First-principles data

rearranged form of amorphous Al2O3 with OH, after replacing 3.6 OH per nm² by F, reaction OH(surface) + HF(g) → F(surface) + H2O(g), 1.11 nm² cell by HSE06//r²SCAN+rVV10 (remark: not checked against measurements; a rebuilt layer, which a real surface needn't reach; one patch of a glass that a learned potential made) => mean differential reaction energy over the range from zero to this coverage -0.55 eV, mean energy change of the reaction on going from 1.8 nm⁻² to this coverage -0.58 eV
bare Rh(111) surface, C atom (bonded to H, O and 2 C) of intact adsorbed AlMe2(OiPr), coverage 1.01 × 10¹⁴ cm⁻² by PBEsol ΔSCF on r²SCAN+rVV10 geometries (remark: its lab check passed, but had no case like this; partly dissociated, with a bond stretched by over 18%; at best metastable, as a reacted form is lower) => E_B(C 1s) (E_F = 0, calibrated to one experimental line) 285.87 eV
methylated silica glass (SiCOH) with equal numbers of methyl groups and Si atoms (simulation cell Si22C22O33H66), one H2O molecule, solute at rest in its lowest-energy site in one amorphous cell, centred 2.04 Å from the nearest atom of the solute-free host, minimum solute–host separation r(H–O) = 1.90 Å by r²SCAN+rVV10 (remark: the glass is a bond-switching model) => 7th highest harmonic normal-mode frequency of the gas species with the glass network fixed 190 1/cm, 8th highest harmonic normal-mode frequency of the gas species with the glass network fixed 170 1/cm, 9th highest harmonic normal-mode frequency of the gas species with the glass network fixed 90 1/cm
antipolar Pbca-Hf0.5Zr0.5O2 with 6.25% of the host cations replaced by scandium and 1.56% of the oxygen sites left vacant to compensate, epitaxially strained to the (111) plane of the polar phase at -3% biaxial strain, in its own lowest-energy orientation, single Hf15Zr15Sc2O63 SQS by r²SCAN+rVV10 => CN_eff(O) 3.4, average bond distance of O to its bonded neighbors 2.114 Å
reaction Al(CH3CH(CH2)CH3)(N(CH3)2)* → Al(N(CH3)2)* + CH3CH(CH2)CH3* on Al-terminated γ-TiAl(110) by optB88-vdW//rev-vdW-DF2 (remark: the same calculation in rev-vdW-DF2 missed its lab check; the top lies below the separated reactants or products) => reaction barrier measured from the adsorbed reactant 0.83 eV
gaseous LaBr by r²SCAN-D4//PBE0-D3(BJ) (remark: a ground state's spin is unsure) => E_T − E_S -3.3 kJ mol⁻¹
C36 NbZn2 [#194], r2SCAN-optimized geometry by DFT-PBEsol => Fermi velocity averaged over the Fermi surface 3.44 ×10⁵ m/s
gas-phase reaction Ge(OMe)2 → Ge(OMe) + OMe by a collision-limit estimate on ωB97M(2)//PBE0-D3(BJ) (remark: not checked against measurements) => log10 of the upper limit to the high-pressure-limit rate constant (s⁻¹) at 200 °C -24.6, log10 of the upper limit to the high-pressure-limit rate constant (s⁻¹) at 300 °C -17.1, log10 of the upper limit to the high-pressure-limit rate constant (s⁻¹) at 400 °C -11.8